Compound; System; Theory; Closest H(ads)–Rh(surf) contact [angstrom]
atomic H on the (110) facet of RhAl terminated by both Al and Rh, precovered with 5.9 Al(CH3) per square nanometre; periodic surface cell of 1.01 square nanometres; rev-vdW-DF2; 1.83